DFT results

Compound; Space group; System; Functional; Average outward breathing displacement of the defect's nearest neighbours [angstrom]; max. displacement of host atoms [angstrom]
AlInO3; #155; V_In^{0} center, cell size N_atoms = 40; PBE; 0.141; 0.488
L12 Pd3Pt; -; Pt_Pd^{0} center, cell size N_atoms = 32; PBEsol; 0.001; 0.006